Fe3PtPd2 (Pmmm), (110) surface plane, d_slab = 8.7 Å | BEEF-vdW | density of states within about 0.2 eV of the Fermi level: 0.874 states/eV per atom | spin polarisation near the Fermi level: -71.13 % | largest spin moment on one atom: 3.066 μB
Mg3RuPd2Sn3 (P-62m), (10-10) surface, 19.7 Å film | vdW-DF2 (remark: doubtful) | density of states within about 0.2 eV of the Fermi level: 0.479 states/eV per atom
Sr4Cu2Al3 (C2/m), (110) surface plane, d_slab = 11.7 Å | HSE06 | density of states within about 0.2 eV of the Fermi level: 0.510 states/eV per atom
Ti2Pt3Zn (C2/m), (100) surface plane, d_slab = 12.3 Å | WC | density of states within about 0.2 eV of the Fermi level: 0.705 states/eV per atom | spin polarisation near the Fermi level: 8.52 % | largest spin moment on one atom: 0.376 μB
Au2Cu3In (P-62m), (10-10) surface plane, d_slab = 12.7 Å | HSE06 (remark: doubtful: the cells may differ in a second way, such as a distortion that only some of them made, so their differences needn't come from the stated change) | density of states within about 0.2 eV of the Fermi level: 0.252 states/eV per atom
ZrTi2Mn (P4/mmm) | r2SCAN | density of states within about 0.2 eV of the Fermi level: 1.072 states/eV per atom | mean Fermi velocity: 2.411 10⁵ m/s
Ca2LaIr (Pnma), (100) surface plane, d_slab = 11.3 Å | vdW-DF-cx | density of states within about 0.2 eV of the Fermi level: 0.965 states/eV per atom
PtNiAl2 (Fm-3m), (110) surface plane, d_slab = 10.5 Å | MS0 | density of states within about 0.2 eV of the Fermi level: 0.455 states/eV per atom
RuIr4Co3 (P4/mmm), (110) surface, 3.7 Å film | r2SCAN+SOC | density of states within about 0.2 eV of the Fermi level: 0.909 states/eV per atom | largest spin moment on one atom: 2.084 μB | largest orbital moment on one atom, in size: 0.104 μB
V5Ru2 (C2/m) | HISS | density of states within about 0.2 eV of the Fermi level: 0.397 states/eV per atom
TiVAl2 (I4/mmm) | r2SCAN | density of states within about 0.2 eV of the Fermi level: 0.610 states/eV per atom | mean Fermi velocity: 3.747 10⁵ m/s
Ti4AlSnC2 (P-6m2), (11-20) surface plane, d_slab = 4.6 Å | r2SCAN | density of states within about 0.2 eV of the Fermi level: 0.667 states/eV per atom